| formula | symmetry | system | functional | remark | result |
|---|---|---|---|---|---|
| ScTa2Al4 | I4/mmm | - | r2SCAN-L | - | density of states within about 0.4 eV of the Fermi energy 0.460 states/eV per atom |
| MgZn2F6 | P-31m | (10-10) surface, 8.8 Å film | r²SCAN | - | ionization energy 8.1 eV |
| Ag₂CaSr (110) | P4/mmm, No. 123 | slab thickness = 10.6 Å | HSE06 | - | theoretical VBM–CBM gap 0.0 eV |
| In2GaPAs2 | Pm | Ge substituting for As (site 4 of 4), 1 in 8 | optB88-vdW | doubtful: it includes the strain energy of another functional's geometry | energy of substitution 1.0 eV |
| Na2ScSbSeS3 | Pm | - | PBEsol | - | formation energy -1.2 eV/atom |
| Ga₈Se₃S₅ | P1, No. 1 | S_Se⁰ (site 1 of 3), supercell of 32 atoms | r2SCAN+D3(BJ) | - | mean outward displacement of first-shell atoms from the defect site -0.030 Å; largest displacement of a host atom 0.032 Å |
| Ba2PdAu3Zn4 | P-4m2 | neutral Au vacancy (4-fold site), 30-atom cell, from the pure elements | r²SCAN | - | defect formation energy 1.2 eV |
| HfAg₂Cs₂Se₄ | C222, No. 21 | Ti_Hf, sublattice concentration 1/4 | r²SCAN | - | a 6.321 Å; unit-cell parameter b 14.45 Å; c lattice constant 6.299 Å; ⟨d⟩ from the doped site to its 4 NNs 2.426 Å; per-atom volume change ΔV/V0 -0.767 % |
| Sn₃Pb₄S₇ | C2, No. 5 | Ag_Pb (site 3 of 4), sublattice concentration 1/8 | AM05 | - | theoretical HOMO-LUMO gap 0.000 eV |
| Mg2IrAl3 | P63/mmc | (10-10) surface, 9.1 Å film | r2SCAN+D3(BJ)-ATM | - | density of states within about 0.2 eV of the Fermi energy 0.394 states/eV per atom |
| Zn₅Rh₂La (010) | Immm, No. 71 | slab thickness = 3.7 Å | r²SCAN | doubtful | density of states within about 0.2 eV of the Fermi energy 0.385 states/eV per atom |
| MoCu₂Se₄ | I4̄2m, No. 121 | atomically thin sheet, 1 ML | rVV10 | - | ionization energy 5.3 eV |
| Al₈RuCo₃Ta₂Ti₂ | Fmm2, No. 42 | - | PET-OMat-S (machine-learned potential) | - | Hill shear modulus 69.27 GPa; polycrystalline Young's modulus (Hill) 175.4 GPa; frequency of the highest optical mode at Γ in the computed cell 367.9 cm^-1; energy of mixing ΔE_mix (reference states: TiTaCo₂Al₄ and TiTaRu₂Al₄, both in space group P4mm) 1.233 meV/atom; polycrystalline Poisson's ratio ν (Hill average) 0.266; polycrystalline longitudinal elastic wave velocity vl 5.739 km s⁻¹ |
| TaFePb₂O₆ | I4/m, No. 87 | - | r²SCAN | not the ground state | theoretical VBM–CBM gap 1.3 eV |
| Ir4BiAs3S4 | R3 | - | PBEsol | - | one-third of the trace of the high-frequency dielectric tensor 17.20; orientationally averaged refractive index in the long-wavelength limit 4.148 |
| Fe2Pd6Au | Fmmm | - | EAM (force field) | - | lowest zone-center optical phonon frequency (negative if imaginary) 86.93 cm^-1 |